According to ωB97M-V//PBE0-D3(BJ), gaseous TaBr2 (remark: a ground state's spin is unsure) has a quartet → BS doublet spin-state energy ΔE of 3.4 kJ/mol.

According to harmonic transition-state theory on RPBE//rev-vdW-DF2, the elementary step H₂* + F* → HF* + H* on TaSi₂(101̄2) with Si termination (remark: DFT didn't follow the whole path) has a lg(kf/s⁻¹) at 200 °C, site-normalised, unit coverages of -4.9, a lg(kf/s⁻¹) at 300 °C, site-normalised, unit coverages of -2.5, a lg(kf/s⁻¹) at 400 °C, site-normalised, unit coverages of -0.9 and a log10(k_rev/s⁻¹) at 300 °C, per site at unit coverages of 6.3.

At the r²SCAN on HSE06 geometries level, P on O's site in α-quartz SiO2 (P3221) (charge 0, spin 1/2, about C1 symmetry, nucleus: O with 2 Si at 1.61 to 1.62 Å, 3.01 Å from the atom with the most spin) shows an e²qQ/h for ¹⁷O of -4.77 MHz and a spin density integrated over the atom's Voronoi cell of 0.024 electrons.

At the HSE06-D3(BJ)//r²SCAN+rVV10 with a CCSD(T) cluster correction level, the reaction Br* + H* → HBr(g) (recombinative desorption) at the two atoms of the upper terrace's last dimer (Ge-Br and Ge-H) on stepped silicon (001)-(2×1) surface, rebonded SB edge structure, all other surface sites capped by H (surface cell area 4.73 nm²) (remark: r2SCAN+rVV10 missed its lab check on barriers; a lower path may exist; the saddle may be that of another motion) shows an activation barrier of 2.03 eV, a reverse activation barrier measured from the adsorbed final state of 0.02 eV and an energetic span of the reaction path, desorption included (largest rise from any state to a later one) of 2.29 eV.

At the HSE06 level, a gallium self-interstitial (Gaᵢ) in ZnGaInO₄ (P2/m) (Ga and Zn ordered in rows, charge +2, spin 1/2, about Cs symmetry, nucleus: O with 1 Zn at 2.04 Å and 3 In at 2.10 to 2.16 Å, 2.1 Å from the atom with the most spin, mean of 2 alike) (remark: this charge is never the stable one; the sign means little, as η is near 1) shows an e²qQ/h for ¹⁷O of -1.81 MHz and an EFG asymmetry parameter η of 0.98.

At the transition-state theory on r²SCAN+rVV10 level, the reaction N-H* + SiH3(NMe2) → N-SiH3* + HNMe2 (first ligand exchange) on (0001)-oriented beta-Si₃N₄ with surface concentrations of 6.0 NH₂/nm2 and 6.0 NH/nm2 (1.50 nm² surface cell) (remark: this method missed its lab check on barriers) shows a log10(r/s⁻¹) per free site from the gas at 1 Torr and 100 °C of -9.4, a log10(r/s⁻¹) per free site from the gas at 1 Torr and 200 °C of -7.4, a log10(r/s⁻¹) per free site from the gas at 1 Torr and 300 °C of -6.0, a log10(r/s⁻¹) per free site from the gas at 1 Torr and 400 °C of -5.1, a log10(kf/s⁻¹) at 100 °C starting from the adsorbed pre-reaction complex of -2.3 and a log10(kf/s⁻¹) at 200 °C starting from the adsorbed pre-reaction complex of 0.7.

At the harmonic transition-state theory on r²SCAN+rVV10//rev-vdW-DF2 level, the reaction Ir(C2H4)(Cp)* → Ir(Cp)* + C2H4* on Ir(211) (remark: the same calculation in rev-vdW-DF2 missed its lab check on barriers) shows a log10(kf/s⁻¹) at 200 °C of 11.3, a log10(kf/s⁻¹) at 300 °C of 11.7, a log10(kf/s⁻¹) at 400 °C of 12.0 and a log10(k_rev/s⁻¹) at 300 °C, per site at unit coverages of 2.3.

According to rev-vdW-DF2, CH₃N* → CH₃* + N* on the Si-terminated CoSi₂(111) surface (remark: the surface itself rearranges) has a d(C–N) at the transition state for the bond being cleaved of 2.04 angstrom, an abs(ν_imag) at the TS, rigid slab of 599 cm^-1, a transition-state net Bader charge of the adsorbate of -1.55 e and a ΔZPE‡ (forward) of -0.09 eV.

At the LAK on r²SCAN geometries level, an O atom (bonded to 1 In and 2 Ga; 3.75 Å from the defect) at an O vacancy (charge 0; the missing O was bonded to 1 In and 2 Ga; nearest metals In at 1.6 Å, Ga at 1.7 Å, Ga at 2.9 Å, In at 3.1 Å and Zn at 3.4 Å) in amorphous In-Ga-Zn-O (In:Ga:Zn = 1:2:1) (remark: such values missed their lab check; a learned potential made the glass; includes a lasting rearrangement of the glass) shows a ¹⁷O QCC (C_Q) of 5.55 MHz.

At the r2SCAN level, Cu migration by the interstitial mechanism in Ti2AlC (P63/mmc) shows a magnetic moment of Cu at the transition state of 0.0 Bohr magnetons, a saddle-point relaxation volume of 9.0 Å³, a d_min(Cu-Al) at the TS of 2.21 angstrom and a d_min(Cu-Ti) at the TS of 2.54 angstrom.

At the r2SCAN level, the Ru_Cu + C_i defect complex in Cu (Fm3̄m) (supercell of 108 sites, pair distance 3.10 Å, 3 shared host neighbours, C with 6 neighbouring Cu) shows a shortest carbon-copper distance of 1.90 angstrom.

According to r²SCAN+rVV10, a substrate-free HfO₂ film with a thickness of 4 cation layers, cut parallel to the (001) plane of the polar Pca21 crystal (polarization along c, 1 F⁻ adsorbed on the positive surface and 1 O replaced by F on the negative surface per 26 Å² cell) (remark: not checked against measurements) has a tensile surface stress along the 5.01 Å in-plane lattice vector (compression negative) of 1.69 N/m, a surface stress τ transverse to the 5.01 Å unit-cell edge (τ > 0 tensile) of -0.71 N/m and a magnitude of the surface shear stress along the 5.01 Å cell edge of 2.55 N/m.